{"formula": "monoclinic hafnium(IV) oxide", "case": "Sr-on-Hf substitution neighboring a Sn-on-Hf substitution (Sr_Hf–Sn_Hf), charge -1, spin 1/2, about C1 symmetry, nucleus: Sn with 6 O at 1.99 to 2.14 Å, part of the defect, 2.78 Å from the atom with the most spin", "xc": "r2SCAN on HSE06 geometries", "remark": "this charge is never the stable one", "∫(ρ↑ − ρ↓) dV over the atom's Voronoi cell [electrons]": -0.005}
{"formula": "α-quartz SiO2", "sg": "P3221", "case": "Mg on Si's site next to interstitial Li, net spin 1 μB at charge +2 and 2 μB at charge +1, in a metastable form at charge +1", "xc": "r2SCAN meta-GGA", "remark": "it has rearranged away from the named sites; the same atoms are lower as another defect; a lower electronic state was found; one vibration describes it poorly; one charge would lose its carrier to a band; such barriers missed their lab check, and real ones can be far lower", "classical h⁺ capture barrier (CCD curve crossing, q_initial = +1) [eV]": 1.02}
{"formula": "Ge/Ce co-substituted Hf₀.₅Zr₀.₅O₂ (monoclinic, P21/c) with cation fractions of 6.25% and 6.25%, respectively", "case": "zero pressure, one Hf₁₄Zr₁₄Ge₂Ce₂O₆₄ SQS", "xc": "HSE06 on r2SCAN+rVV10 geometries", "remark": "not checked against measurements", "highest occupied state relative to that of the ferroelectric Pca2_1 phase (anion alignment) [eV]": -0.05, "ΔE_C relative to the polar Pca21 phase (aligned at the anions) [eV]": 0.21}
{"formula": "W(110) with half a monolayer of O adsorbed at three-fold hollows in a (2×1) pattern", "case": "surface W atom (bonded to O and 10 W, and to C of the adsorbate; 1.1 Å below the adsorbate-free surface's top heavy atom; one of 2 alike) beside the adsorbed product of the step InMe3 → InMe2* + Me*, coverage 0.88 × 10¹⁴ cm⁻²", "xc": "r2SCAN+rVV10", "remark": "the product may have lower forms", "length of the W–O bond [Å]": 2.09, "smallest bond length d(W–W) [Å]": 2.64, "upper end of the W–W bond-length range [Å]": 3.22, "d(W–C_ads) [Å]": 2.27}
{"formula": "the gas-phase ion-pair formation e⁻ + Mo(vtms)(CO)5 → Mo(vtms)(CO)4⁻ + CO⁺ + e⁻", "case": "vtms: vinyltrimethylsilane", "xc": "B2GP-PLYP-D3(BJ)//ωB97X-D3(BJ)", "remark": "not checked against measurements", "0 K thermochemical threshold energy [eV]": 13.75}
{"formula": "reaction AlH(CH3)2* → AlH(CH3)* + CH3* on Al/Sc-terminated Al3Sc(111) precovered with 2.5 (MeCp) per nm²", "case": "slab cell with a surface area of 2.03 nm²", "xc": "harmonic transition-state theory on rev-vdW-DF2", "remark": "this method missed its lab check on clean surfaces' barriers; the surface itself rearranges; the layer rearranges into a higher form than its reference, and a lower one may exist; may include a further rebuilding of the surface", "log10 of the forward rate constant in s⁻¹ at 200 °C": 6.8, "log10 of the forward rate constant in s⁻¹ at 300 °C": 7.8, "log10 of the forward rate constant in s⁻¹ at 400 °C": 8.5}
{"formula": "anatase (titanium(IV) oxide)", "case": "Sc-on-Ti substitution (Sc_Ti), M_tot = 1 μ_B at q = 0, M_tot = 0 μ_B at q = -1", "xc": "DD-r2SCAN", "remark": "the same atoms are lower as another defect; such barriers missed their lab check, and real ones can be far lower", "classical thermal barrier for electron capture from the 1D configuration-coordinate model, starting charge state 0 [eV]": 0.42}
{"formula": "CH₃O on the (100) surface of rhodium", "xc": "rev-vdW-DF2", "nearest surface Rh distance from adsorbate O [Å]": 2.06, "r_max(C–H), adsorbate-internal bonds [Å]": 1.11, "C–O bond length in the adsorbate [Å]": 1.43}
{"formula": "tantalum aluminum carbide (Ta₂AlC)", "sg": "P6₃/mmc", "case": "Au-on-C substitution (Au_C)", "xc": "r2SCAN meta-GGA", "remark": "not checked against measurements", "dissolution energy of Au with bulk Au and diamond as reference states [eV]": 8.40}
{"formula": "the gas-phase abstraction Ir(Me-amd)(CO)2 + NH2 → Ir(CH3NC(CH3)NCH2)(CO)2 + NH3", "case": "Me-amd: N,N'-dimethylacetamidinate", "xc": "transition-state theory with Eckart tunneling on ωB97M-V//ωB97X-D3(BJ)", "remark": "not checked against measurements; overstated, as the saddle lies below the reactants", "log10 P_rxn (per collision, T = 100 °C, high-pressure limit)": -4.4, "log10 P_rxn (per collision, T = 200 °C, high-pressure limit)": -4.6, "log10 P_rxn (per collision, T = 300 °C, high-pressure limit)": -4.7, "log10 P_rxn (per collision, T = 400 °C, high-pressure limit)": -4.8}
{"formula": "ScAl", "sg": "Pm-3m", "case": "Be on Al's site, rich limits set by the pure elements or spontaneous vacancies, ignoring other compounds", "xc": "RPBE on r2SCAN geometries", "remark": "not checked against measurements", "solution energy of Be under Sc-rich conditions, relative to bulk Be [eV]": -0.13, "solution energy of Be under Al-rich conditions, relative to bulk Be [eV]": 0.73}
{"formula": "amorphous Ga-Zn oxide (Ga:Zn = 5:1)", "case": "Ga atom (bonded to 5 O; 3.53 Å from the defect) at an O vacancy holding two H (charge +2; as one H on metal and a hydroxyl; the missing O was bonded to 3 Ga; nearest metals Ga at 1.8 Å, Ga at 2.0 Å, Ga at 2.2 Å, Ga at 3.1 Å and Zn at 3.6 Å)", "xc": "HSE06 on r2SCAN geometries", "remark": "such values missed their lab check; a learned potential made the glass", "⁷¹Ga quadrupole coupling C_Q (eQV_zz/h) [MHz]": 11.9}
{"formula": "the reaction CH3OH* → CH2OH* + H* on Ir(111) precovered with 1.9 (MeCp) per nm²", "case": "1.61 nm² cell", "xc": "r2SCAN+rVV10//rev-vdW-DF2", "remark": "not checked against measurements", "surface reaction energy ΔE, each adsorbate in its own cell [eV]": -0.29}
{"formula": "DB_Si (back-bonded to 1 Ge + 1 O + 1 Si) in the near-interface region of SiO₂/Si₀.₅Ge₀.₅(001) with Si₀.₅Ge₀.₅ strained in plane to Si", "case": "0.7 Å into the Si0.5Ge0.5 from interface 2, total charge 0, reaction: Si-H → H in one of that atom's back bonds", "xc": "r2SCAN + harmonic transition-state theory", "remark": "one path at one site in one model; only H's modes are counted, with one too many at the saddle; no tunnelling; the same calculation in HSE06 missed its lab check", "forward-rate isotope ratio, H over D, at T = 125 °C": 1.4, "forward-rate isotope ratio, H over D, at T = 400 °C": 1.2}
{"formula": "hydroxylated β-Ga2O3(010), with 5.8 terminal OH and 5.8 bridging OH per nm²", "case": "reaction O-H* + Sn(OMe)4 → O-Sn(OMe)3* + MeOH (first ligand exchange), 1.37 nm² cell", "xc": "ωB97M-V//r2SCAN+rVV10", "remark": "not checked against measurements", "net reaction energy including product desorption, from separated reactants to separated products [eV]": -0.80, "overall reaction energy at the best site found, separated reactants to separated products [eV]": -2.96, "reaction energy from separated reactants to adsorbed products, before desorption [eV]": -2.23, "desorption energy E_des (gaseous product) [eV]": 1.43}
{"formula": "zinc-blende ZnS", "sg": "F-43m", "case": "Ga migration by the interstitial mechanism, path: the lowest for long-range travel, charge +3", "xc": "HSE06 hybrid DFT", "remark": "a rival form or path lies close; not checked against measurements", "ΔV_m (> 0 if the migration barrier rises under compression) [Å3]": 4.1, "lowest slope of migration energy vs. tensile biaxial strain in the (001) plane among hop orientations [meV/%]": -89, "rate of change of the diffusion barrier with equibiaxial tensile strain in the (001) plane, highest value over orientations [meV/%]": 25, "min. dE_m/dε over orientations (uniaxial stress ∥ [110], tensile ε > 0) [meV/%]": -45, "highest change in migration barrier per unit tensile strain over all orientations, uniaxial stress along [110] [meV/%]": 38}
{"formula": "SiO₂ film on (112̄0)-oriented 4H-SiC", "case": "C atom (bonded to 4 Si at 1.85 to 1.94 Å; 3.1 Å from the defect's centre; 3.8 Å into the 4H-SiC from the interface) at a C vacancy (charge +2; 6.9 Å into the 4H-SiC from the interface) in a stack", "xc": "r2SCAN ΔSCF on HSE06 geometries", "remark": "atoms' shifts narrowly missed their lab check; one small model of the interface", "defect-induced shift in the C 1s binding energy of the same atom [eV]": 0.91}
{"formula": "am-Al₂O₃ with a surface OH concentration of 7.2 per nm²", "case": "C atom (bonded to 3 H and C; 5.3 Å above the adsorbate-free surface's top heavy atom; one of 3 alike) of intact adsorbed Zr(NEtMe)4, coverage 0.45 × 10¹⁴ cm⁻²", "xc": "r2SCAN+rVV10", "remark": "one small patch, and a learned potential made the glass; the surface is metastable, as it has a lower form; at best metastable, as a reacted form is lower; a bond of the surface opens", "length of the C–H bond [Å]": 1.09, "length of the C–C bond [Å]": 1.53}
{"formula": "the reaction MoCp2* → Mo(cyclo[CCHCHCHCH])(Cp)* + H* on Mo/Si-terminated tetragonal MoSi2(110)", "xc": "rev-vdW-DF2", "d(C–H) at the transition state for the bond being cleaved [Å]": 1.61, "magnitude of the TS imaginary frequency with the slab atoms held fixed [1/cm]": 623, "net atomic Bader charges summed over the adsorbate in the transition state [e]": -0.52, "ΔZPE‡ (forward) [eV]": -0.12}
{"formula": "amorphous In-Zn oxide (In:Zn = 2:1)", "case": "O atom (bonded to 3 In; 3.90 Å from the defect) at an O vacancy holding two H (charge 0; as two H on metals; the missing O was bonded to 3 In and 1 Zn; nearest metals In at 2.0 Å, In at 2.1 Å, In at 2.4 Å, Zn at 2.7 Å and In at 3.3 Å)", "xc": "LAK on r2SCAN geometries", "remark": "such values missed their lab check; a learned potential made the glass", "¹⁷O quadrupolar coupling constant C_Q [MHz]": 3.29}
{"formula": "diamond cubic elemental silicon", "case": "Bi-vacancy complex (Va_Si–Bi_Si), charge 0, spin 1/2, about Cs symmetry, nucleus: Si with 4 Si at 2.36 Å, 3.84 Å from the atom with the most spin, mean of 2 alike", "xc": "DD-PBE0 on HSE06 geometries", "remark": "the ground state is unsure; may be spin-contaminated", "∫(ρ↑ − ρ↓) dV over the atom's Voronoi cell [electrons]": 0.030}
{"formula": "germanium(II) telluride (GeTe)", "sg": "R3m", "case": "polar rhombohedral structure, shear along [1̄21̄0] on (0001), other stresses fully relaxed", "xc": "r2SCAN meta-GGA", "remark": "past the peak, where the crystal may have given way", "ΔV/V_0 at shear strain γ = 6.1% [%]": 0.4}
{"formula": "a-In-Ga-O (cation ratio In:Ga = 1:5)", "case": "Ga atom (bonded to 4 O; 3.00 Å from the defect) at interstitial H (charge -1; as a hydroxyl; nearest metals Ga at 2.6 Å, Ga at 2.6 Å, Ga at 2.7 Å, Ga at 2.8 Å and Ga at 3.0 Å)", "xc": "HSE06 on r2SCAN geometries", "remark": "such values missed their lab check; a learned potential made the glass; metals trap two of the electrons, and in HSE06 such forms are almost never as stable as charge +1; includes a lasting rearrangement of the glass", "⁷¹Ga quadrupole coupling C_Q (eQV_zz/h) [MHz]": 14.8}
{"formula": "MgO", "sg": "Fm-3m", "case": "Li on Mg's site next to N on O's site, charge +1, spin 1/2, about C1 symmetry, nucleus: O with 5 Mg at 2.02 to 2.07 Å and 1 Li at 2.30 Å, 2.73 Å from the atom with the most spin", "xc": "r2SCAN on HSE06 geometries", "remark": "this charge is never the stable one", "electric quadrupole interaction constant eQV_zz/h of O-17 [MHz]": 1.07, "∫(ρ↑ − ρ↓) dV over the atom's Voronoi cell [electrons]": 0.029}
{"formula": "a-In-Zn-O (cation ratio In:Zn = 1:1)", "case": "Zn atom (neighbours O at 1.93, 1.97 and 2.20 Å; H at 1.59 Å; nearest metal Zn at 2.78 Å; 1.59 Å from the defect) at an O vacancy with one H 2.2 Å away (charge -1; as H on metal; the missing O was bonded to 2 In and 1 Zn; the metals nearest to the vacant site are In at 1.6 Å, In at 1.8 Å, Zn at 2.3 Å, In at 3.2 Å and In at 3.3 Å)", "xc": "HSE06 ΔSCF on r2SCAN geometries", "remark": "not checked against measurements; a learned potential made the glass; the structure isn't a minimum in HSE06; it may ionize in a larger cell; metals trap two of the electrons, and in HSE06 such forms are almost never as stable as charge +1; without the cell's charged background, about 0.2 eV higher per unit of positive charge", "ΔBE(Zn 2p) relative to the Zn mean in the defect-free film [eV]": 0.30}
{"formula": "trisilicon tetranitride (Si₃N₄)", "sg": "P31c", "case": "α-Si₃N₄-type structure, pulled along [101̄0], all other stress components zero", "xc": "r2SCAN meta-GGA", "ε_trans (⊥ load, ⊥ [12̄10]) at ε_axial = +15% [%]": -2.2, "ε_trans (⊥ load, ⊥ [12̄10]) at ε_axial = +17.5% [%]": -2.5, "ε_trans (⊥ load, ⊥ [12̄10]) at ε_axial = +18.8% [%]": -2.7}
{"formula": "a-In-Zn-O (cation ratio In:Zn = 1:2)", "case": "O atom (of a hydroxyl; neighbours Zn at 1.96 Å (which has 4 O), Zn at 2.18 Å (5 O), In at 2.28 Å (6 O); H at 1.000 Å; 1.0 Å from the defect) at interstitial H (charge -1; as a hydroxyl; nearest metals Zn at 2.5 Å, Zn at 2.7 Å, In at 2.8 Å, Zn at 2.8 Å and In at 3.1 Å)", "xc": "r2SCAN meta-GGA", "remark": "such values missed their lab check; a learned potential made the glass; it may ionize in a larger cell; metals trap two of the electrons, and in HSE06 such forms are almost never as stable as charge +1; includes a lasting rearrangement of the glass", "¹⁷O quadrupolar coupling constant C_Q [MHz]": -4.08, "η_Q": 0.59}
{"formula": "4H-carborundum", "case": "Re-on-C substitution (Re_C), off-center Re_C at the k site of the 4H polytype, +1 charge state with 2 unpaired electrons", "xc": "GGA-PBEsol", "remark": "from a small supercell, whose images affect the defect strongly", "interatomic distance from Re to each of its 3 nearest Si among the neighbours of Re and of its original site [Å]": 2.22, "Re–Si stretching force constant for the 3 nearest Si atoms among the neighbors of Re and of its initial site [eV/Å²]": 19.6, "interatomic distance between Re and the closest of the carbon atoms neighboring it or its unrelaxed position [Å]": 2.31, "Re–C bond-stretching force constant (closest C atom among the neighbours of Re and of its original site) [eV/Å²]": 5.4, "d(Re–C) for the 2nd–3rd closest C neighboring Re or its starting site [Å]": 2.36, "spring constant for stretching between rhenium and each of the 2nd through 3rd closest carbon atoms adjacent to it or to its initial position [eV/Å²]": 3.4}
{"formula": "gaseous Co(CO)", "case": "name: carbonylcobalt", "xc": "G0W0@ωB97X-D3(BJ)//ωB97X-D3(BJ)", "remark": "not checked against measurements; spin-contaminated", "electron binding energy of occupied level 7, numbered downward from the highest with degenerate levels taken together [eV]": 9.7, "electron binding energy of occupied level 8, numbered downward from the highest with degenerate levels taken together [eV]": 15.2, "electron binding energy of occupied level 9, numbered downward from the highest with degenerate levels taken together [eV]": 15.4, "electron binding energy of occupied level 10, numbered downward from the highest with degenerate levels taken together [eV]": 18.6, "electron binding energy of occupied level 11, numbered downward from the highest with degenerate levels taken together [eV]": 34.3}
{"formula": "hydroxylated wurtzite ZnO(0001) surface at a bridging OH coverage of 5.6 nm⁻²", "case": "band of the O-H stretch of OH bonded to three Zn (3 modes per cell) at the reacting site before the step O-H* + HfCl4 → O-HfCl3* + HCl, 1.1 nm² per periodic cell", "xc": "r2SCAN+rVV10", "remark": "not checked against measurements; the slab has an unscreened polarization field", "infrared intensity per cell for polarization perpendicular to the surface [km/mol]": 5.3}
{"formula": "rutile GeO2", "sg": "P42/mnm", "case": "Hg on Ge's site, charge 0, spin 1, about D2h symmetry, nucleus: O with 3 Ge at 1.87 to 1.91 Å, 4.45 Å from the atom with the most spin, mean of 8 alike", "xc": "r2SCAN on HSE06 geometries", "remark": "in a test radical the isotropic part was over 25% off the all-electron value", "isotropic part of the ¹⁷O hyperfine tensor [MHz]": -1.60, "axial component of the ¹⁷O hyperfine tensor, (A∥ − A_iso)/2 [MHz]": -1.48}
{"formula": "amorphous In-Ga oxide (In:Ga = 1:2)", "case": "In atom (bonded to 5 O at 2.09 to 2.20 Å), defect-free, quenched sample 7", "xc": "r2SCAN meta-GGA", "remark": "such values missed their lab check, which had only other elements; a learned potential made the glass", "indium-115 quadrupolar coupling C_Q [MHz]": -56, "η_Q": 0.75}